Q: What does r²SCAN+rVV10 give for a Cu3Al(001) (Pmmn)/V2AlC(0001) (P6_3/mmc) stack?
A: The work of separation is 4.27 J m⁻², the shortest interatomic distance across the interface is 2.51 angstrom and the contact potential difference Φ(film) − Φ(substrate) is -0.07 eV.

Task: estimate the r²SCAN+rVV10 result for a GdGaO3(100) (Pnma)/LiO(11-20) (P6_3/mmc) stack.
Answer: work of separation 1.55 J m⁻², shortest interatomic distance across the interface 1.81 angstrom and interface dipole barrier 1.06 eV

Q: What does r²SCAN+rVV10 give for Im-3m Nb(110) on Pnma Ir2Si(001)?
A: The work of separation is 5.07 J m⁻², the shortest interatomic distance across the interface is 2.54 angstrom and the contact potential difference Φ(film) − Φ(substrate) is -0.50 eV.

Task: estimate the r²SCAN+rVV10 result for P-6m2 MoP(10-10) on R-3m Bi(0001).
Answer: work of separation 0.68 J m⁻², shortest interatomic distance across the interface 2.83 angstrom and contact potential difference Φ(film) − Φ(substrate) 1.31 eV

Q: What does r²SCAN+rVV10 give for an YFeO3(100) (Pnma)/C(100) (Fd-3m) stack?
A: The work of separation is 2.20 J m⁻², the shortest interatomic distance across the interface is 1.42 angstrom and the interface dipole barrier is -1.08 eV.

Q: What does r²SCAN+rVV10 give for a film of NiAl(110) on N-terminated Ta2N(−12−11)?
A: The work of separation is 3.11 J m⁻², the min(W_sep, 2γ_metal) is 3.11 J m⁻², the θc is 56 ° and the interfacial separation is 1.31 angstrom.

Task: estimate the r²SCAN+rVV10 result for La(111) on Ta2Si(101) (CuAl2 structure).
Answer: work of separation 3.04 J m⁻², min(W_sep, 2γ_metal) 1.70 J m⁻², θc 0 ° and interfacial separation 2.31 angstrom

Task: estimate the r²SCAN+rVV10 result for a CdO(100) (Fm-3m)/ZrO2(11-1) (P2_1/c) stack.
Answer: work of separation 1.12 J m⁻², shortest interatomic distance across the interface 2.12 angstrom and interface dipole barrier -1.67 eV

Task: estimate the r²SCAN+rVV10 result for P213 CoSi(100) on I4/mmm WSi2(001).
Answer: work of separation 3.94 J m⁻², shortest interatomic distance across the interface 2.17 angstrom and contact potential difference Φ(film) − Φ(substrate) 0.00 eV

Task: estimate the r²SCAN+rVV10 result for an YNiSb(110) (F-43m)/LuNbO4(110) (C2/c) stack.
Answer: work of separation 1.35 J m⁻², shortest interatomic distance across the interface 1.93 angstrom and interface dipole barrier 1.38 eV

Q: What does r²SCAN+rVV10 give for a ThTe(110) (Pm-3m)/WSi2(001) (I4/mmm) stack?
A: The work of separation is 2.66 J m⁻², the shortest interatomic distance across the interface is 2.90 angstrom and the contact potential difference Φ(film) − Φ(substrate) is -1.98 eV.

Task: estimate the r²SCAN+rVV10 result for an YGe3(010) (Cmcm)/LiH(100) (Fm-3m) stack (remark: this method failed a lab check: work of separation).
Answer: work of separation 0.64 J m⁻²